formula  space group  system  theory  remark  result  measured
CaPb$_2$Te$_3$  P-3m1, No. 164  (10-10) facet, 11.8 Å thick film  DFT (PBEsol)  -  surface energy 0.5 J m⁻²  -
Mg$_3$V$_2$O$_8$  R-3m, No. 166  (0001) facet, 9.1 Å thick film  HSEsol  -  electron affinity 5.1 eV  -
CsK2Cl3  Immm  -  vdW-DF-C09  -  electron effective mass 0.44 mₑ  -
ZnTe  P-1, No. 2  -  DFT (PBEsol)  -  calculated E$_{gap}$ 1.2 eV  ZnTe (F-43m): band gap 2.28 eV (298 K)
W$_5$Mo$_3$  R32, No. 155  (10-10) facet, 6.1 Å thick film  r²SCAN+SOC  -  workfunction 4.5 eV  -
Na$_2$CdSTe  P3m1, No. 156  -  DFT-LDA  -  hole effective mass (harmonic mean over directions) 0.283 mₑ  -
InGa$_4$Al$_3$P$_8$  P-42m, No. 111  substitutional S impurity at the P site (SP) (next to 1 Al, 2 Ga and 1 In), 1 out of 16  r²SCAN+D3(BJ)-ATM  -  substitution energy E$_{sub}$ 0.4 eV  -
K$_2$TlVSe$_4$  I-42m, No. 121  -  DFT (PBEsol)  doubtful  static ε$_r$ 14  -
Ta6CN2  P-3m1  neutral Ta vacancy (site 2 of 3), 36-atom cell  SCAN+rVV10  -  average DOS within approximately ±0.4 eV of the Fermi level 0.389 states/eV per atom  -
NaAcPo$_2$  R-3m, No. 166  (10-10) facet, 8.3 Å thick film  DFT (PBEsol)  -  calculated E$_{gap}$ 1.0 eV  -
A15 V3Pd  Pm-3n  Cd substituting for V, 1 in 24  r2SCAN meta-GGA  -  substitution energy E$_{sub}$ 0.9 eV  -
InBi  P-6m2, No. 187  substitutional Sn impurity at the In site (SnIn), 1 out of 18  r2SCAN meta-GGA  doubtful  substitution energy E$_{sub}$ 0.0 eV  -
FeIr$_4$Co$_3$  I4/mmm, No. 139  neutral Fe-on-Ir antisite (FeIr), calculated in a cell of 32 atoms  r2SCAN meta-GGA  -  average DOS within approximately ±0.4 eV of the Fermi level 1.114 states/eV per atom; spin polarization near the Fermi level -13.16 %; max. atomic spin moment m$_s$ 3.166 μB  -
CaP$_2$N$_4$  Cc, No. 9  neutral Ca vacancy (VCa), calculated in a cell of 28 atoms  r2SCAN meta-GGA  -  maximum host-atom displacement 0.521 Å  -
Y$_2$Pd$_2$In  P4/mbm, No. 127  (100) facet, 3.8 Å thick film  MS-B86bl  doubtful: it includes the strain energy of another functional's geometry  surface energy 1.3 J m⁻²  -
MgCd2S3  -  (10-10) film, about 10 Å thick ({211} on the underlying cubic axes), with Hg for the outermost Cd  mTASK  -  ionisation energy 5.4 eV  -
Pd$_4$AgO$_8$  C2/m, No. 12  (110) facet, 15.6 Å thick film  r2SCAN meta-GGA  -  average DOS within approximately ±0.2 eV of the Fermi level 0.417 states/eV per atom  -
sinoite (Si$_2$N$_2$O)  -  substitutional Se impurity at the O site (SeO), 1 out of 12  r²SCAN+D3(BJ)-ATM  -  substitution energy E$_{sub}$ 4.9 eV  -
Pd$_2$AuBi  Fm-3m, No. 225  (110) facet, 4.6 Å thick film  r2SCAN meta-GGA  -  workfunction 4.4 eV  -
Sc8ZrN6  R-3  -  HSE06 hybrid DFT  -  formation enthalpy -1.7 eV per atom  -
Sc$_6$As$_2$PSb$_2$Bi  C2/m, No. 12  -  LDA (VWN)  -  average DOS within approximately ±0.4 eV of the Fermi level 0.267 states/eV per atom  -
NbCo$_5$Al$_4$  P4/mmm, No. 123  substitutional Ni impurity at the Co site (NiCo) (site 2 of 3), 1 out of 20  r2SCAN meta-GGA  -  average DOS within approximately ±0.4 eV of the Fermi level 0.407 states/eV per atom  -
Cd$_5$Zn$_2$Se$_7$  Cm, No. 8  substitutional S impurity at the Se site (SSe) (site 1 of 7), 1 out of 21  DFT (PBEsol)  -  substitution energy E$_{sub}$ -0.2 eV  -
Ga$_2$SiS  I-42d, No. 122  (110) facet, 9.8 Å thick film  HISS  doubtful: it includes the strain energy of another functional's geometry  surface energy 0.8 J m⁻²  -
Ge$_5$S$_2$SeTe$_2$  Cm, No. 8  (010) facet, 7.9 Å thick film  DFT (PBEsol)  -  avg. NN distance r$_{NN}$ 2.523 Å; slab thickness d between the centres of the outermost atoms 7.558 Å; shortest nearest-neighbor distance 2.361 Å  -
K$_4$PdAs$_2$  R-3m, No. 166  -  PET-OMAD-S (machine-learned potential)  -  minimum optical phonon frequency ω$_{min}$ at the Γ point (imaginary modes negative) 42.63 cm^-1  -
SnSi8C  Cm  neutral Si vacancy (site 7 of 8), 30-atom cell  TPSS  -  average DOS within approximately ±0.4 eV of the Fermi level 0.289 states/eV per atom  -
HfTi$_3$Mn$_2$  P4/mmm, No. 123  (110) facet, 8.5 Å thick film  HISS  -  average DOS within approximately ±0.2 eV of the Fermi level 0.631 states/eV per atom  -
PbCd2STe2  P3m1  (11-20) surface, 9.3 Å film  HSE06 hybrid DFT  -  electron affinity 3.0 eV  -
MgSc$_2$Ir  -  film, in (110) orientation,, about 9 Å thick, orientation given in the ordered crystal's axes, with ruthenium in place of the outermost iridium  r2SCAN meta-GGA  -  workfunction 3.7 eV  -
La$_3$Pt$_2$NiIn$_3$  P31m, No. 157  neutral In self-interstitial ($\mathrm{In_{i}}$), calculated in a cell of 27 atoms  r2SCAN meta-GGA  -  maximum host-atom displacement 1.131 Å  -
TaSnSe$_2$  P6$_3$/mmc, No. 194  (11-20) facet, 6.8 Å thick film  v2-sregTM  doubtful  workfunction 4.4 eV  -